{"compound": "Hf2ZrNb2N5", "space_group": "Immm", "system": "+0.75% biaxial strain in the (001) plane", "method": "DFT-PBEsol", "strain-induced change in total energy [meV/atom]": 2.031, "half-trace of the in-plane stress tensor (compression negative) [GPa]": 3.941}
{"compound": "O3 W1", "space_group": "#221", "system": "+1.6% [001] uniaxial strain, lateral dimensions fixed", "method": "DFT (LDA)", "strain-induced change in total energy [meV/atom]": 6.432, "uniaxial stress (+ tensile, − compressive) [GPa]": 10.16}
{"compound": "Co1 Fe4", "space_group": "#69", "system": "+2.25% [100]/[010] shear strain", "method": "PET-OMat-S (machine-learned potential)", "strain-induced change in total energy [meV/atom]": 1.933, "τ [GPa]": 2.379}
{"compound": "Nb1 O8 Ti3", "space_group": "#10", "system": "(010) plane strained biaxially by +1%, remaining dimensions unchanged", "method": "SevenNet-l3i5 (machine-learned potential)", "strain-induced change in total energy [meV/atom]": 2.843, "half-trace of the in-plane stress tensor (compression negative) [GPa]": 4.018}
{"compound": "tetragonal BaTiO3", "space_group": "#99", "system": "under uniaxial strain of -2.4% in the [110] direction", "method": "SevenNet-l3i5 (machine-learned potential)", "strain-induced change in total energy [meV/atom]": 5.443, "uniaxial stress (+ tensile, − compressive) [GPa]": -5.303}
{"compound": "Ge2SeTe", "space_group": "Cm", "system": "-0.75% uniaxial strain along [010]", "method": "SevenNet-0 (machine-learned potential)", "strain-induced change in total energy [meV/atom]": 0.202, "uniaxial stress (+ tensile, − compressive) [GPa]": -0.330}
{"compound": "S1 Se1 W1", "space_group": "#187", "system": "(0001)-plane biaxial strain: -1.6%", "method": "GFN1-xTB (tight binding)", "strain-induced change in total energy [meV/atom]": 6.540, "half-trace of the in-plane stress tensor (compression negative) [GPa]": -3.757}
{"compound": "Al1 N4 Sc3", "space_group": "#166", "system": "under uniaxial strain of -1% in the [11-20] direction", "method": "PET-OMAD-S (machine-learned potential)", "strain-induced change in total energy [meV/atom]": 1.278, "uniaxial stress (+ tensile, − compressive) [GPa]": -3.946}
{"compound": "TiMo3Al2C2", "space_group": "P3m1", "system": "-1% uniaxial strain along [0001]", "method": "DFT-PBEsol", "strain-induced change in total energy [meV/atom]": 1.155, "uniaxial stress (+ tensile, − compressive) [GPa]": -2.609}
{"compound": "K1 S2 Y1", "space_group": "#166", "system": "+3% [1-100] uniaxial strain, lateral dimensions fixed", "method": "DFT-PBE", "strain-induced change in total energy [meV/atom]": 6.165, "uniaxial stress (+ tensile, − compressive) [GPa]": 2.537}
{"compound": "As4 Fe1", "space_group": "#15", "system": "(100)-plane biaxial strain: +3%", "method": "SevenNet-l3i5 (machine-learned potential)", "strain-induced change in total energy [meV/atom]": 13.65, "half-trace of the in-plane stress tensor (compression negative) [GPa]": 3.877}
{"compound": "Be1 O2 Zn1", "space_group": "#156", "system": "(0001)-plane biaxial strain: +0.75%", "method": "PET-MAD-S 1.6 (machine-learned potential)", "strain-induced change in total energy [meV/atom]": 0.904, "half-trace of the in-plane stress tensor (compression negative) [GPa]": 2.047}
{"compound": "Pb3Ti2SnO9", "space_group": "P4mm", "system": "-2.4% biaxial strain in the (001) plane, other dimensions held", "method": "DFT-PBEsol", "strain-induced change in total energy [meV/atom]": 19.05, "half-trace of the in-plane stress tensor (compression negative) [GPa]": -9.994}
{"compound": "O3 Rb2 Te1", "space_group": "#12", "system": "(010) plane strained biaxially by +2%, remaining dimensions unchanged", "method": "PET-OMAD-S (machine-learned potential)", "strain-induced change in total energy [meV/atom]": 2.448, "half-trace of the in-plane stress tensor (compression negative) [GPa]": 0.737}
{"compound": "Bi1 Nb1 S2 Se2", "system": "2D form, biaxial strain ε∥ = +1.5%", "method": "revPBE", "strain-induced change in total energy [meV/atom]": 3.136, "average in-plane stress (tensile positive) [N/m]": 0.825}
{"compound": "Ba4InNbO8", "space_group": "C2/m", "system": "+3% biaxial strain in the (100) plane, other dimensions held", "method": "DFT-r2SCAN", "strain-induced change in total energy [meV/atom]": 20.21, "half-trace of the in-plane stress tensor (compression negative) [GPa]": 6.334}